Relaxed structures from a DFT study of Sb on In's site in InAl3P4 (P-43m)

They can include metastable forms and reference structures, such as a clean host or a free molecule. Learned potentials proposed many of the starting structures, and made any amorphous part.

A periodic cell (Al18In5P24Sb, charge +2), relaxed in HSE06:
48
Lattice="-5.5794 -5.5794 5.5794 -5.5794 5.5794 5.5794 -5.5794 0 -11.1589" pbc="T T T"
Al -8.39 0.067 -8.345
P -7.037 1.47 -7.013
Al -8.338 -2.764 -5.629
In -5.58 -0.007 -5.557
Al -8.344 2.782 -5.52
P -9.712 -4.133 -4.141
P -7.049 -1.469 -4.125
P -12.62 -1.443 -4.117
P -9.699 1.445 -4.124
Al -11.197 -2.764 -2.763
Al -8.362 -0.008 -2.784
Al -2.821 -0.047 -2.815
Al -11.1 2.783 -2.776
Al -5.575 2.775 -2.779
P -7.038 -4.125 -1.471
P -9.692 -1.476 -1.469
P -4.148 -1.452 -1.459
P -12.593 1.469 -1.472
P -7.042 1.453 -1.455
P -15.287 -1.432 -1.447
P -9.702 4.136 -1.447
Al -8.368 -2.809 -0.003
In -11.132 -0.004 -0.015
In -5.603 -0.004 0.005
Al -8.369 2.782 -0.002
P -1.446 -1.43 1.441
P -9.695 1.452 1.45
P -7.032 4.138 1.439
P -9.696 -4.126 1.467
P -7.043 -1.476 1.462
P -12.588 -1.449 1.453
P -4.145 1.469 1.467
Al -5.538 -2.764 2.756
Al -13.915 -0.045 2.809
Al -8.374 -0.008 2.778
Al -11.162 2.775 2.771
Al -5.636 2.785 2.771
P -7.027 -4.132 4.134
P -9.685 -1.473 4.117
P -4.114 -1.445 4.109
P -7.037 1.444 4.118
In -11.152 -0.008 5.547
Al -8.389 2.783 5.515
Sb -5.579 -5.57 5.576
Al -8.398 -2.764 5.626
In -5.576 0.009 5.575
P -9.697 1.471 7.006
Al -8.346 0.066 8.337

A periodic cell (Al18In5P24Sb, charge +1, net moment 1 μB), relaxed in HSE06:
48
Lattice="-5.5794 -5.5794 5.5794 -5.5794 5.5794 5.5794 -5.5794 0 -11.1589" pbc="T T T"
P -9.69 -1.439 -7.043
P -7.027 1.461 -7.026
Sb -11.155 -5.57 -5.58
Al -8.341 -2.761 -5.604
In -11.149 0.01 -5.584
In -5.567 0.006 -5.57
Al -8.339 2.786 -5.55
P -9.668 -4.08 -4.095
P -12.611 -1.437 -4.123
P -7.032 -1.449 -4.125
P -9.695 1.458 -4.13
P -12.637 4.096 -4.096
Al -11.177 -2.762 -2.771
Al -13.927 0.04 -2.804
Al -8.361 0.006 -2.791
Al -2.8 -0.015 -2.808
Al -11.116 2.786 -2.773
P -7.031 -4.115 -1.458
P -15.248 -1.484 -1.489
P -9.693 -1.455 -1.464
P -4.131 -1.445 -1.463
P -12.595 1.468 -1.459
P -7.029 1.459 -1.461
P -9.692 4.138 -1.446
Al -8.361 -2.785 -0.001
In -11.138 0.004 -0.003
In -5.587 0.001 -0.005
Al -8.362 2.784 -0.003
P -7.032 4.139 1.439
P -9.69 -4.114 1.457
P -7.03 -1.455 1.463
P -12.594 -1.443 1.457
P -9.696 1.46 1.456
P -4.135 1.465 1.455
Al -11.148 -2.79 2.793
Al -5.548 -2.766 2.768
Al -13.922 -0.012 2.804
Al -8.364 0.007 2.786
Al -2.797 0.042 2.797
Al -11.157 2.789 2.781
Al -5.61 2.788 2.768
P -7.057 -4.083 4.097
P -9.689 -1.453 4.119
P -7.029 1.456 4.125
Al -8.384 2.787 5.543
Al -8.385 -2.764 5.605
In -11.152 0.003 5.562
P -9.695 1.461 7.021

A periodic cell (Al18In5P24Sb), relaxed in HSE06:
48
Lattice="-5.5794 -5.5794 5.5794 -5.5794 5.5794 5.5794 -5.5794 0 -11.1589" pbc="T T T"
Al -8.373 0.018 -8.362
P -9.633 4.05 -7.102
P -9.696 -1.435 -7.026
P -7.017 1.45 -7.031
Sb -11.147 -5.574 -5.567
Al -8.341 -2.758 -5.579
In -11.15 0.016 -5.576
In -5.553 0.012 -5.582
Al -8.34 2.783 -5.569
P -12.601 -1.436 -4.124
P -7.014 -1.43 -4.126
P -9.69 1.462 -4.122
P -9.623 -4.027 -4.043
P -12.676 4.045 -4.05
Al -11.158 -2.759 -2.767
Al -5.578 -2.778 -2.785
Al -13.926 0.018 -2.787
Al -8.358 0.011 -2.787
Al -2.793 0.011 -2.8
Al -11.136 2.781 -2.766
P -4.112 -1.45 -1.462
P -7.024 1.466 -1.458
P -7.021 -4.108 -1.435
P -9.697 -1.432 -1.446
P -12.594 1.46 -1.437
P -9.684 4.133 -1.449
Al -8.355 -2.765 0.005
In -11.146 0.007 0.025
In -5.571 0.002 -0.016
Al -8.362 2.787 0.004
P -9.691 -4.103 1.446
P -4.126 1.456 1.447
P -12.607 -1.447 1.469
P -7.018 -1.434 1.464
P -9.697 1.468 1.472
P -7.037 4.131 1.454
Al -11.146 -2.781 2.792
Al -5.559 -2.767 2.783
Al -13.925 0.016 2.809
Al -8.362 0.01 2.797
Al -5.586 2.783 2.773
P -7.089 -4.046 4.068
P -9.701 -1.439 4.131
P -7.029 1.462 4.129
Al -8.377 -2.763 5.594
In -11.159 0.003 5.589
Al -8.383 2.778 5.577
P -9.703 1.446 7.04

A periodic cell (Al18In5P24Sb, charge -1, net moment 1 μB), relaxed in HSE06 with forces of up to 0.12 eV/Å left:
48
Lattice="-5.5794 -5.5794 5.5794 -5.5794 5.5794 5.5794 -5.5794 0 -11.1589" pbc="T T T"
Al -8.369 0.037 -8.334
P -9.679 -1.442 -7.021
P -7 1.463 -7.031
In -5.575 -0.017 -5.583
Al -8.448 -2.857 -5.52
Al -8.303 2.769 -5.532
P -9.876 -4.274 -4.287
P -7.05 -1.471 -4.139
P -12.6 -1.44 -4.093
P -9.697 1.444 -4.121
P -12.67 4.025 -3.944
Al -11.103 -2.856 -2.86
Al -5.597 -2.786 -2.786
Al -13.916 0.041 -2.784
Al -8.364 -0.014 -2.791
Al -2.754 0.02 -2.758
Al -11.113 2.761 -2.722
P -7.071 -4.126 -1.478
P -15.117 -1.542 -1.501
P -9.719 -1.463 -1.473
P -4.112 -1.459 -1.465
P -7.034 1.461 -1.467
P -12.61 1.466 -1.41
P -9.666 4.136 -1.447
Al -8.384 -2.788 -0.013
In -11.159 -0.019 0.008
In -5.567 0.004 -0.028
Al -8.358 2.789 0.01
P -9.703 -4.135 1.45
P -7.037 -1.433 1.424
P -4.126 1.457 1.444
P -12.613 -1.433 1.497
P -9.706 1.454 1.465
P -7.029 4.127 1.464
Al -14.036 0.069 2.714
Al -11.148 -2.789 2.785
Al -5.551 -2.72 2.764
Al -8.36 -0.001 2.798
Al -5.564 2.809 2.811
P -7.109 -3.917 4.046
P -9.727 -1.428 4.133
P -7.024 1.456 4.131
Sb -6.084 5.08 5.087
Al -8.387 -2.719 5.613
In -11.194 0.021 5.574
In -5.581 -0.017 5.579
Al -8.347 2.808 5.589
P -9.714 1.456 7.03

A periodic cell (Al18In5P24Sb, charge -2), relaxed in HSE06 with forces of up to 0.10 eV/Å left:
48
Lattice="-5.5794 -5.5794 5.5794 -5.5794 5.5794 5.5794 -5.5794 0 -11.1589" pbc="T T T"
Al -8.369 0.034 -8.354
P -9.674 -1.433 -7.023
P -6.997 1.453 -7.032
In -5.557 -0.002 -5.584
Al -8.434 -2.842 -5.517
Al -8.31 2.766 -5.549
P -9.825 -4.208 -4.23
P -7.04 -1.45 -4.146
P -12.6 -1.431 -4.093
P -9.698 1.443 -4.123
P -12.716 3.981 -3.932
Al -11.1 -2.839 -2.843
Al -5.617 -2.79 -2.788
Al -13.93 0.037 -2.781
Al -8.364 -0.012 -2.789
Al -2.717 -0.013 -2.723
Al -11.13 2.76 -2.731
P -7.068 -4.13 -1.458
P -15.105 -1.585 -1.547
P -4.13 -1.476 -1.482
P -9.721 -1.447 -1.458
P -7.026 1.456 -1.475
P -9.673 4.134 -1.457
P -12.609 1.461 -1.406
Al -8.385 -2.785 -0.005
In -11.166 -0.013 0.024
In -5.555 0 -0.032
Al -8.37 2.777 -0.008
P -7.028 -1.432 1.419
P -4.141 1.466 1.446
P -7.046 4.107 1.443
P -9.679 -4.15 1.46
P -12.62 -1.442 1.497
P -9.708 1.454 1.476
Al -14.026 0.081 2.723
Al -11.138 -2.794 2.775
Al -5.549 -2.726 2.77
Al -8.363 -0.024 2.796
Al -5.591 2.824 2.825
P -7.147 -3.883 4.008
P -9.736 -1.431 4.139
P -7.039 1.439 4.119
Sb -6.05 5.116 5.118
Al -8.381 -2.724 5.612
In -11.193 0.012 5.591
In -5.583 -0.017 5.573
Al -8.335 2.822 5.566
P -9.71 1.458 7.019

A periodic cell (Al18In5P24Sb, charge +2), relaxed in DD-RSH-CAM:
48
Lattice="-5.5794 -5.5794 5.5794 -5.5794 5.5794 5.5794 -5.5794 0 -11.1589" pbc="T T T"
Al -8.388 0.068 -8.346
P -7.041 1.474 -7.013
Al -8.34 -2.766 -5.629
In -5.58 -0.007 -5.557
Al -8.346 2.785 -5.52
P -9.714 -4.135 -4.143
P -7.053 -1.472 -4.123
P -12.623 -1.444 -4.113
P -9.697 1.446 -4.122
Al -11.198 -2.766 -2.765
Al -8.362 -0.008 -2.784
Al -2.819 -0.047 -2.813
Al -11.1 2.785 -2.778
Al -5.575 2.775 -2.778
P -7.042 -4.123 -1.474
P -9.69 -1.48 -1.473
P -4.147 -1.454 -1.462
P -12.595 1.473 -1.475
P -7.044 1.455 -1.456
P -15.286 -1.432 -1.448
P -9.7 4.134 -1.449
Al -8.369 -2.81 -0.003
In -11.131 -0.004 -0.017
In -5.603 -0.004 0.007
Al -8.369 2.783 -0.002
P -1.445 -1.427 1.441
P -7.033 4.137 1.44
P -9.693 -4.124 1.471
P -7.045 -1.48 1.466
P -12.589 -1.45 1.455
P -9.694 1.453 1.451
P -4.144 1.473 1.47
Al -5.538 -2.766 2.758
Al -13.917 -0.045 2.808
Al -8.374 -0.008 2.778
Al -11.163 2.775 2.771
Al -5.637 2.788 2.773
P -7.025 -4.133 4.137
P -9.681 -1.477 4.115
P -4.11 -1.447 4.106
P -7.038 1.446 4.117
In -11.151 -0.007 5.546
Al -8.387 2.786 5.515
Sb -5.578 -5.572 5.574
Al -8.397 -2.765 5.626
In -5.576 0.008 5.575
P -9.694 1.475 7.007
Al -8.348 0.067 8.339

A periodic cell (Al18In5P24Sb, charge +1, net moment 1 μB), relaxed in DD-RSH-CAM:
48
Lattice="-5.5794 -5.5794 5.5794 -5.5794 5.5794 5.5794 -5.5794 0 -11.1589" pbc="T T T"
P -9.686 -1.441 -7.048
P -7.03 1.464 -7.026
Sb -11.155 -5.571 -5.58
Al -8.342 -2.763 -5.605
In -11.149 0.009 -5.584
In -5.567 0.006 -5.57
Al -8.341 2.789 -5.549
P -9.67 -4.082 -4.097
P -7.035 -1.452 -4.123
P -12.614 -1.438 -4.12
P -9.693 1.46 -4.128
P -12.635 4.098 -4.098
Al -11.178 -2.765 -2.773
Al -13.929 0.041 -2.802
Al -8.362 0.006 -2.791
Al -2.798 -0.015 -2.805
Al -11.116 2.788 -2.775
P -7.035 -4.113 -1.461
P -9.691 -1.459 -1.468
P -4.129 -1.447 -1.466
P -12.596 1.472 -1.462
P -7.031 1.461 -1.463
P -9.69 4.136 -1.448
Al -8.361 -2.785 -0.001
In -11.137 0.003 -0.004
In -5.586 0.001 -0.004
Al -8.362 2.784 -0.003
P -7.034 4.138 1.44
P -9.687 -4.113 1.46
P -7.032 -1.458 1.467
P -12.596 -1.444 1.459
P -9.695 1.462 1.458
P -4.134 1.469 1.459
Al -11.148 -2.79 2.793
Al -5.547 -2.768 2.769
Al -13.924 -0.013 2.803
Al -8.364 0.007 2.786
Al -2.795 0.043 2.795
Al -11.158 2.789 2.781
Al -5.611 2.79 2.77
P -7.055 -4.085 4.1
P -9.684 -1.458 4.117
P -7.03 1.458 4.123
Al -8.383 2.789 5.543
Al -8.383 -2.766 5.606
In -11.151 0.003 5.561
P -9.693 1.464 7.021
P -9.671 -1.481 9.673

A periodic cell (Al18In5P24Sb), relaxed in DD-RSH-CAM:
48
Lattice="-5.5794 -5.5794 5.5794 -5.5794 5.5794 5.5794 -5.5794 0 -11.1589" pbc="T T T"
Al -8.371 0.019 -8.365
P -9.637 4.054 -7.098
P -9.691 -1.436 -7.031
P -7.021 1.453 -7.031
Sb -11.148 -5.575 -5.566
Al -8.343 -2.76 -5.581
In -11.149 0.015 -5.577
In -5.553 0.012 -5.581
Al -8.342 2.785 -5.568
P -12.605 -1.436 -4.119
P -7.018 -1.433 -4.124
P -9.688 1.464 -4.121
P -12.673 4.047 -4.052
P -9.626 -4.029 -4.046
Al -11.16 -2.761 -2.769
Al -5.579 -2.778 -2.785
Al -13.929 0.02 -2.784
Al -8.358 0.011 -2.787
Al -2.791 0.01 -2.798
Al -11.134 2.783 -2.768
P -4.11 -1.453 -1.464
P -9.695 -1.436 -1.451
P -7.025 1.467 -1.46
P -9.682 4.131 -1.45
P -7.025 -4.107 -1.438
P -12.594 1.464 -1.44
Al -8.355 -2.764 0.006
In -11.145 0.006 0.023
In -5.571 0.001 -0.015
Al -8.362 2.787 0.004
P -9.687 -4.102 1.449
P -12.609 -1.448 1.471
P -7.019 -1.438 1.468
P -9.696 1.47 1.474
P -4.126 1.46 1.451
P -7.039 4.131 1.455
Al -11.145 -2.781 2.793
Al -5.557 -2.769 2.784
Al -13.927 0.015 2.807
Al -8.362 0.01 2.797
Al -5.588 2.786 2.775
P -7.085 -4.048 4.071
P -9.696 -1.443 4.129
P -7.031 1.464 4.128
Al -8.375 -2.765 5.595
In -11.158 0.003 5.587
Al -8.382 2.78 5.576
P -9.7 1.448 7.04

A periodic cell (Al18In5P24Sb, charge -1, net moment 1 μB), relaxed in DD-RSH-CAM with forces of up to 0.12 eV/Å left:
48
Lattice="-5.5794 -5.5794 5.5794 -5.5794 5.5794 5.5794 -5.5794 0 -11.1589" pbc="T T T"
Al -8.367 0.04 -8.336
P -9.673 -1.444 -7.026
P -7.003 1.468 -7.031
In -5.575 -0.017 -5.582
Al -8.451 -2.86 -5.52
Al -8.305 2.772 -5.53
P -9.884 -4.281 -4.295
P -7.054 -1.473 -4.139
P -12.603 -1.441 -4.088
P -9.696 1.444 -4.12
P -12.666 4.029 -3.946
Al -11.103 -2.859 -2.862
Al -5.599 -2.786 -2.786
Al -13.918 0.043 -2.782
Al -8.364 -0.015 -2.791
Al -2.751 0.018 -2.754
Al -11.111 2.763 -2.723
P -7.076 -4.126 -1.481
P -15.122 -1.537 -1.496
P -9.717 -1.467 -1.478
P -4.11 -1.462 -1.468
P -7.035 1.462 -1.468
P -12.612 1.471 -1.413
P -9.663 4.135 -1.45
Al -8.385 -2.788 -0.014
In -11.159 -0.019 0.006
In -5.568 0.003 -0.027
Al -8.358 2.789 0.01
P -7.04 -1.437 1.428
P -4.127 1.46 1.448
P -9.698 -4.135 1.454
P -12.615 -1.433 1.5
P -9.705 1.455 1.467
P -7.03 4.125 1.466
Al -14.039 0.07 2.71
Al -11.148 -2.789 2.785
Al -5.548 -2.721 2.766
Al -8.36 -0.001 2.798
Al -5.565 2.811 2.813
P -7.105 -3.918 4.051
P -9.722 -1.434 4.131
P -7.025 1.458 4.13
Sb -6.083 5.084 5.09
Al -8.385 -2.721 5.616
In -11.193 0.02 5.572
In -5.581 -0.019 5.578
Al -8.344 2.811 5.588
P -9.711 1.458 7.029

A periodic cell (Al18In5P24Sb, charge -2), relaxed in DD-RSH-CAM:
48
Lattice="-5.5794 -5.5794 5.5794 -5.5794 5.5794 5.5794 -5.5794 0 -11.1589" pbc="T T T"
Al -8.367 0.036 -8.356
P -9.668 -1.434 -7.027
P -7 1.456 -7.033
In -5.558 -0.002 -5.583
Al -8.437 -2.846 -5.517
Al -8.311 2.768 -5.547
P -9.836 -4.218 -4.241
P -7.045 -1.454 -4.146
P -12.603 -1.431 -4.088
P -9.697 1.442 -4.122
P -12.712 3.983 -3.934
Al -11.102 -2.843 -2.846
Al -5.619 -2.79 -2.788
Al -13.932 0.04 -2.778
Al -8.363 -0.012 -2.789
Al -2.715 -0.013 -2.721
Al -11.126 2.761 -2.732
P -7.073 -4.13 -1.461
P -15.109 -1.58 -1.541
P -9.72 -1.451 -1.464
P -4.127 -1.478 -1.484
P -7.027 1.458 -1.476
P -9.671 4.133 -1.459
P -12.61 1.466 -1.409
Al -8.386 -2.784 -0.005
In -11.165 -0.013 0.021
In -5.556 -0.002 -0.031
Al -8.37 2.777 -0.008
P -7.03 -1.436 1.424
P -4.14 1.47 1.448
P -7.048 4.106 1.446
P -9.675 -4.148 1.464
P -12.622 -1.442 1.499
P -9.707 1.456 1.478
Al -14.03 0.081 2.72
Al -11.139 -2.794 2.774
Al -5.546 -2.726 2.772
Al -8.363 -0.023 2.797
Al -5.59 2.826 2.826
P -7.142 -3.885 4.012
P -9.731 -1.436 4.136
P -7.04 1.443 4.118
Sb -6.045 5.122 5.125
Al -8.379 -2.724 5.614
In -11.192 0.011 5.588
In -5.584 -0.019 5.572
Al -8.334 2.824 5.565
P -9.707 1.46 7.019

A periodic cell (Al18In5P24Sb, charge -1, atomic moments summing to 0.4 μB), relaxed in r2SCAN:
48
Lattice="-5.5794 -5.5794 5.5794 -5.5794 5.5794 5.5794 -5.5794 0 -11.1589" pbc="T T T"
P -7.021 1.449 -7.028
Al -8.344 -2.719 -5.609
In -11.157 -0.012 -5.579
In -5.534 0.022 -5.569
Al -8.388 2.799 -5.589
Sb -10.67 5.094 -5.089
P -7.009 -1.421 -4.134
P -9.715 1.454 -4.127
P -9.616 -3.91 -4.04
Al -5.594 -2.787 -2.789
Al -11.185 -2.725 -2.763
Al -8.375 0.002 -2.796
Al -11.177 2.806 -2.807
Al -2.715 0.059 -2.719
P -4.133 -1.438 -1.489
P -7.031 1.452 -1.456
P -9.712 4.128 -1.465
P -7.033 -4.131 -1.444
P -9.698 -1.432 -1.429
P -12.616 1.451 -1.445
Al -8.359 -2.787 0.014
In -11.171 0.002 0.021
In -5.585 -0.025 0.001
Al -8.382 2.793 -0.011
P -4.135 1.464 1.418
P -7.069 4.136 1.446
P -9.668 -4.118 1.483
P -12.627 -1.458 1.462
P -7.032 -1.469 1.48
P -1.631 -1.55 1.513
P -9.707 1.465 1.465
Al -5.628 2.765 2.729
Al -11.148 -2.785 2.789
Al -13.98 0.019 2.763
Al -8.377 -0.01 2.789
Al -2.828 0.037 2.789
Al -5.627 -2.851 2.853
P -4.063 4.021 3.948
P -9.678 -1.48 4.13
P -4.137 -1.442 4.104
P -7.046 1.447 4.124
P -6.891 -4.249 4.265
Al -8.299 -2.852 5.534
Al -8.438 2.769 5.539
In -11.156 -0.029 5.572
P -7.052 -1.439 7.026
P -9.742 1.454 7.025
Al -8.374 0.034 8.333
